Calculated properties

tetragonal Ba-Mg-Ag compound BaMg₂Ag₂ (space group I4/mmm, no. 139) by r2SCAN => unscreened free-electron (Drude) plasma energy 4.82 eV, smallest principal Drude plasma energy ħω_p 4.27 eV, lowest-energy plasmon 8.12 eV, −Re(ε)/Im(ε) at a wavelength of 633 nm 1.2, total solar absorptance of an opaque surface 24 %, visible light transmission (VLT) through a 10 nm film 37 %
triclinic Cr(C₃H₆O)₂(SCN)₂ (space group P-1, no. 2) by r2SCAN+rVV10 => modulus of rigidity 5.5 GPa, Young's modulus 14.4 GPa, Poisson's ratio ν 0.31, theoretical density 1.56 g/cc, bulk modulus 12.2 GPa, elastic anisotropy index Aᵁ 2.6
orthorhombic niobium iridium germanide (NbIrGe) (space group Pnma, no. 62) by r2SCAN => density of states at the Fermi level with spin-orbit coupling 0.21 per eV per atom
LaCrTe3 (space group Pnma) by r2SCAN+rVV10 => net magnetic moment μ 0.00 μ_B/atom
LaScAg2Sn2 (space group P3m1) by r2SCAN => ωp 1.78 eV, square root of the mean-square Fermi velocity 4.02 ×10⁵ m/s, λ × ρ0 68.0 ×10⁻¹⁶ Ω m², plasma frequency along the direction where it is lowest 1.19 eV, largest principal plasma frequency 2.01 eV, resistivity–mean free path product along the best axis 55.4 ×10⁻¹⁶ Ω m²
YbSiO2(OH)2 (space group P21/c) by r2SCAN+rVV10 => formation enthalpy -2.37 eV per atom
orthorhombic Mg-In-Ga compound Mg₆InGa₅ (space group Immm, no. 71) by r2SCAN => absorptive part of the interband relative permittivity at 3 eV 12, absorptive part of the interband relative permittivity at 5 eV 1.8
AgAu7Zn2 (space group I4/mmm) by r2SCAN => average volume of silver atoms by Bader partitioning 15.2 Å³, average volume of gold atoms by Bader partitioning 20.3 Å³, average volume of zinc atoms by Bader partitioning 11.7 Å³